Simulation summary

clean TiN(100), reaction [C4H7O]* + Ru(EtCp)2 → EtCp* + [C4H7O]Ru(EtCp)* (Ru(EtCp)2 = bis(ethylcyclopentadienyl)ruthenium) at a full inhibitor layer of butanal (bound by butanal → C4H7O* + ½ H2; 5.6 per nm²), 1.78 nm² supercell, gas pressure 10 Pa / transition-state theory on optB88-vdW//r2SCAN+rVV10 (remark: not checked against measurements; a structure isn't fully relaxed; from a constrained structure, not a true saddle; the final products' energy is unknown; with estimated vibrations) / log10 of the site-normalised net rate (s⁻¹) at 150 °C, parallel reactions not considered: -81.2 / log10 of the site-normalised net rate (s⁻¹) at 250 °C, parallel reactions not considered: -65.9 / log10 of the site-normalised net rate (s⁻¹) at 350 °C, parallel reactions not considered: -55.4
bare Mo(110) surface, reaction MoCl5 → MoCl4* + Cl* at a full inhibitor layer of HCOOH (bound by HCOOH → CHO2* + ½ H2; 7.2 per nm²), less one molecule per cell,, 1.54 nm² supercell, gas pressure 10 Pa / transition-state theory on optB88-vdW//r2SCAN+rVV10 (remark: not checked against measurements; a product has no bond to the surface, and might desorb; from a constrained structure, not a true saddle; the inhibitors move aside, over an unknown barrier; the product can fall back, so it assumes a further step that takes 1 s; with estimated vibrations) / log10 of the site-normalised net rate (s⁻¹) at 250 °C, parallel reactions not considered: -5.4 / log10 of the site-normalised net rate (s⁻¹) at 400 °C, parallel reactions not considered: -4.2 / log10 of the site-normalised net rate (s⁻¹) at 550 °C, parallel reactions not considered: -4.4